[r2SCAN meta-GGA] Ta9O21(AsO4) in I-4: hole effective mass mh* in the (001) plane = 13 m_0, hole effective mass along c = 9.6 m_0
[r2SCAN meta-GGA] NaCaAs in Pnma, #62: hole eff. mass (b direction) = 0.43 m_0, effective mass of holes in the a direction = 1.0 m_0, hole effective mass along c = 2.2 m_0
[r2SCAN meta-GGA] CdInCrS4 in Imma, #74: hole eff. mass (b direction) = 0.62 m_0, hole effective mass along c = 4.2 m_0, effective mass of holes in the a direction = 5.0 m_0
[r2SCAN+rVV10] Li2In2GeSe6 in Cc, #9: effective hole mass 12° away from the [10−1] direction = 0.94 m_0, hole eff. mass (b direction) = 1.5 m_0, effective hole mass 12° away from the [101] direction = 1.9 m_0
[r2SCAN meta-GGA] SrCa2S3 in P-3m1, #164: hole effective mass mh* in the (001) plane = 0.93 m_0, hole effective mass along c = 0.91 m_0
[r2SCAN+rVV10] BeIn2Br4 in P21/m, #11: effective mass of holes at 6° to the a-axis = 0.58 m_0, hole effective mass mh* at 6° from the (001) normal = 2.3 m_0, hole eff. mass (b direction) = 4.2 m_0
[r2SCAN meta-GGA] CaLa2F8 in C2/m: mh* (9° from a*) = 2.8 m_0, hole eff. mass (b direction) = 7.2 m_0, effective hole mass along a direction tilted 9° from the c axis = 12 m_0
[r2SCAN meta-GGA] SiO2 in C2/c, #15: hole eff. mass (b direction) = 3.2 m_0, effective mass of holes at 18° to the a-axis = 3.2 m_0, hole effective mass mh* at 18° from the (001) normal = 9.4 m_0
[r2SCAN+rVV10] Ba2OS in R-3m: hole effective mass mh* in the (001) plane = 1.0 m_0, hole effective mass along c = 1.6 m_0
[r2SCAN+rVV10] Na2Cu(C5O5)2·6H2O in P-1, #2: hole effective mass mh* at 7° from [010] = 3.1 m_0, mh* (28° from a*) = 4.3 m_0, effective hole mass 7° away from the [10−1] direction = 14 m_0
[r2SCAN+U+rVV10] Co3(PO4)2·8H2O in C2/m, #12: hole effective mass along c = 2.7 m_0
[r2SCAN+U] SrCaMnTiO6 in Pma2: effective mass of holes in the a direction = 1.1 m_0, hole eff. mass (b direction) = 1.2 m_0
[r2SCAN+rVV10] CsTl(SH)2 in I4/m, #87: hole effective mass mh* in the (001) plane = 1.2 m_0, hole effective mass along c = 1.4 m_0
[r2SCAN+rVV10] Ba4Bi2S in I4/mmm: hole effective mass mh* in the (001) plane = 1.6 m_0, hole effective mass along c = 0.30 m_0
[r2SCAN+rVV10] La3MgAlTe7 in P63, #173: hole effective mass mh* in the (001) plane = 1.1 m_0, hole effective mass along c = 0.54 m_0
[r2SCAN+U] usovite-type Ba2CaCuCr2F14: effective mass of holes in the a direction = 44 m_0, hole eff. mass (b direction) = 46 m_0